Within r²SCAN with semicore states, an O atom (bonded to 1 In and 2 Ga at 1.85 to 2.10 Å) in amorphous InGaZnO4 quenched at 3 K/ps (defect-free, quenched sample 5) (remark: such values missed their lab check; a learned potential made the glass) is found to have a C_Q(¹⁷O) of 3.13 MHz.

the loss of one Cl atom from adsorbed RhCl(PF3)2 to the Rh(111) surface, leaving Rh(PF3)2* and Cl*, at a CH3 precoverage of 6.4 per nm² (1.57 nm² cell) was studied in rev-vdW-DF2 (remark: the saddle has no imaginary mode on a rigid slab), where its Rh-Cl bond length in the transition state (breaking bond) equals 2.86 Å, its transition-state net Bader charge of the adsorbate equals -0.51 e and its E_ZPE(TS) − E_ZPE(IS) equals -0.01 eV.

the SnS-type SnSe monolayer (relaxed from a polar start) was studied in r²SCAN+rVV10 (remark: not checked against measurements), where its valence band maximum relative to the vacuum above (at 0.78 of the way from Γ to X) equals -4.639 eV and its vacuum-aligned CBM at fractional position 0.80 along Γ→Y (top-side vacuum reference) equals -3.263 eV.

trimethyl(pyrrolidino)silane adsorbed on amorphous Si3N4 with 4.3 NH2 and 4.3 NH per nm² (coverage 0.86 per nm², intact) was studied in HSE06-D3//r²SCAN+rVV10 (remark: not checked against measurements; one small patch, and a learned potential made the glass; the surface is metastable, as it has a lower form), where its E_slab+ads − E_slab − E_ads,free equals -0.94 eV.

the gas-phase dissociation c-C3F6O → C3F5O (SMILES FC(F)(F)[C]1OC1(F)F) + F (parent molecule: hexafluoropropylene oxide) was studied in B2GP-PLYP-D3(BJ)//ωB97X-D3(BJ) (remark: not checked against measurements), where its bond dissociation energy D_0 equals 4.95 eV.

Within optB88-vdW//r²SCAN+rVV10, the reaction O-H* + HfCl4 → O-HfCl3* + HCl at a full inhibitor layer of ethanethiol (bound by EtSH + OH* → C2H5S* + H2O; 3.3 per nm²), less one molecule per cell, on amorphous HfO2 with 6.7 OH per nm² (1.19 nm² cell) (remark: not checked against measurements; one patch of a glass that a learned potential made) is found to have an ETS relative to the separated reactants of -0.60 eV, a reaction barrier from the adsorbed state of 1.37 eV, a ΔE‡ shift of the TS level by the inhibitor (inhibited − uninhibited, best site on each) of 0.89 eV and an overall energy change of reaction from isolated reactants to isolated products of -0.53 eV.

Within r²SCAN+rVV10, one HF molecule in amorphous Si44N62H26 (a model of SiN:H at 20 at.% H concentration) (at one cell's lowest site, centred 2.12 Å from the nearest atom of the undisturbed glass, closest contact H to N 1.61 Å, at rest) (remark: the glass is a bond-switching model; for the intact gas, which may also react with the glass) is found to have a highest harmonic eigenfrequency of the guest with the glass immobilised of 2720 1/cm, a harmonic wavenumber ν̃ of the 2nd highest guest mode in a rigid glass matrix of 980 1/cm, a 3rd highest harmonic vibrational wavenumber of the guest in the rigid glass of 950 1/cm, a rigid-host harmonic frequency ω of guest mode 4 (in descending order of frequency) of 240 1/cm, a rigid-host harmonic frequency ω of guest mode 5 (in descending order of frequency) of 140 1/cm and a rigid-host harmonic frequency ω of guest mode 6 (in descending order of frequency) of 100 1/cm.

Within RPBE//rev-vdW-DF2, the reaction Ru(tmm)(CO)3(g) + 7 N2O(g) → Ru(s) + 3 CO2(g) + 4 CO(g) + 3 H2(g) + 7 N2(g) (tmm: trimethylenemethane) (remark: this method missed its lab check, putting depositions too far uphill) is found to have an E_elec(products) − E_elec(reactants) of -13.16 eV, a reaction Gibbs energy at 200 °C with all gaseous species at partial pressures of 1 bar of -20.28 eV, a reaction Gibbs energy at 300 °C with all gaseous species at partial pressures of 1 bar of -21.54 eV and a reaction Gibbs energy at 400 °C with all gaseous species at partial pressures of 1 bar of -22.82 eV.

Within ωB97M-V/SMD//B3LYP-D4, the fifth intermediate in the aqueous cleavage of the Si-N bond of Si(NH2)2-NH in the ring Si(NH2)2NH(SiH2NH) (a cluster model of silicon nitride) by water (helped by H3PO4) (3 further explicit waters, etchant at 1 mol/L, associative path; at this point: adduct) is found to have a Wiberg bond order (WBO) of the silicon–nitrogen bond to the leaving group of 0.40, a net atomic charge of the silicon centre from intrinsic atomic orbitals of 1.76 e, an intrinsic atomic orbital (IAO) charge of the departing nitrogen of -0.96 e and a WBI of the newly formed Si–O bond of 0.81.

Within rev-vdW-DF2 on r²SCAN+rVV10 geometries, the reaction Al-O + H2 → Al-H + H-O of one molecule with one Al-O bond in amorphous Al2O3 (lowest found in a search over such bonds) (remark: barely checked against measurements; a learned potential made the glass; probably about 0.2 eV too low, to judge by coupled cluster on molecules; the search is unsure in glasses with a metal; includes a lasting rearrangement of the glass) is found to have a transition-state energy relative to the gas-phase molecule and pristine glass of 0.59 eV.

acetic acid adsorbed on amorphous SiO2 with 4.1 Si-CH3 per nm² (coverage 0.69 per nm², intact) was studied in RPBE-D3//r²SCAN+rVV10 (remark: not checked against measurements; one small patch, and a learned potential made the glass; at best metastable, as a reacted form is lower in r2SCAN+rVV10), where its E_slab+ads − E_slab − E_ads,free equals -0.54 eV.

Si–Si oxidation in SiH2(OH)–SiH(SiH3)2 (Si cluster model) by CH3COOOH(aq) (3 further explicit waters, etchant at 1 mol/L, multistep oxidation) was studied in PBE0-D3(BJ)/SMD//B3LYP-D4 (remark: this method missed its lab check; the change with temperature is unreliable), where its log10 of the reaction rate per bond in 1/s from the Eyring equation at 80 °C with 1 M etchant equals 0.6.